Calculated properties

Crystal	Theory	Remark	Result
the reaction MoCp(CO)2(NO)* → Mo(cyclo[CCHCHCHCH])(CO)2(NO)* + H* on Mo(321)	harmonic transition-state theory on rev-vdW-DF2	this method missed its lab check on barriers; it probably has a faster way to split	log10 of the forward rate coefficient in s⁻¹ at 200 °C 2.0; log10 of the forward rate coefficient in s⁻¹ at 300 °C 3.9; log10 of the forward rate coefficient in s⁻¹ at 400 °C 5.2; log₁₀(k_−1/s⁻¹), reverse step, per site with θ = 1 for each reacting adsorbate, T = 300 °C -2.4; log10 γ at 300 °C, γ = reaction probability per gas-surface collision 0.0
reaction Al(N(CH3)2)I* → AlI* + N(CH3)2* on Al-terminated θ-CuAl2(001)	harmonic transition-state theory on RPBE//rev-vdW-DF2	-	log10 of the forward rate coefficient in s⁻¹ at 200 °C 3.8; log10 of the forward rate coefficient in s⁻¹ at 300 °C 5.6; log10 of the forward rate coefficient in s⁻¹ at 400 °C 6.8; log₁₀(k_−1/s⁻¹), reverse step, per site with θ = 1 for each reacting adsorbate, T = 300 °C 10.0